Calculated properties

We ran DSH on CsRbLi2I4 [Imm2, #44] ((100) in-plane biaxial strain of +2%, no out-of-plane cell relaxation) and found that its calculated lowest direct band-gap energy E_dir is 6.357 eV.